Calculated properties

With DFT (r2SCAN), we obtain for SrCaTi₂N₄ (P4mm) (remark: without LO-TO splitting) a highest optical phonon frequency at Γ of 839 cm^-1.

Calculations on Ag₃Cu (I4/mmm) with DFT (r2SCAN) (remark: without LO-TO splitting) yield a highest optical phonon frequency at Γ of 181 cm^-1.

With rVV10, we obtain for Au₂P₂Se₃S (P1) (remark: without LO-TO splitting) a highest optical phonon frequency at Γ of 447 cm^-1.

Calculations on ScAlWO₆ (P3̄1c) with DFT (r2SCAN) (remark: without LO-TO splitting) yield a highest optical phonon frequency at Γ of 829 cm^-1.